First-principles data

Si, complex formed by a tin substitutional and a monovacancy (Sn_Si–V_Si), net magnetization 1 μB (q = +1), 2 μB (q = 0)
functional: HISS
remark: it has rearranged away from the named sites; the spin is unsure; the carrier changes its orbital on the way; from an extrapolated curve; such barriers missed their lab check, and real ones can be far lower
classical hole-capture energy barrier from the crossing of the configuration-coordinate curves, initial charge 0: 0.24 eV

gas-phase dissociation SiMe3(dmae) → SiMe2(dmae) + CH3, dmae: 2-dimethylaminoethoxo
functional: B2GP-PLYP-D3(BJ)//ωB97X-D3(BJ)
remark: not checked against measurements
D_0: 3.84 eV

NiSi2 (Fm-3m, cubic), freestanding (111) thin film (t = 4.04 nm), conduction along [10-1] at 300 K, partitioned by atomic-sphere projection weights, slab of 39 atomic layers cleaved to leave Si 0.78 Å above the underlying Ni plane on each face
functional: r²SCAN
layer-resolved ballistic conductance fraction (layer 1 from the top, Si plane): 2.2 %
layer-resolved ballistic conductance fraction (layer 2 from the top, Ni plane): 5.3 %
layer-resolved ballistic conductance fraction (layer 3 from the top, Si plane): 0.9 %
layer-resolved ballistic conductance fraction (layer 4 from the top, Si plane): 1.1 %
layer-resolved ballistic conductance fraction (layer 5 from the top, Ni plane): 4.4 %
layer-resolved ballistic conductance fraction (layer 6 from the top, Si plane): 1.4 %

gaseous SbCl2(NEtMe)
functional: PBE0-D3(BJ)
magnitude of the dipole moment: 3.52 D
E_HOMO: -6.92 eV
calculated E_LUMO − E_HOMO: 5.45 eV
zero point energy: 295.8 kJ mol⁻¹
standard molar entropy at 298 K: 436 J/(mol K)
strongest infrared absorption peak, harmonic wavenumber: 3009 1/cm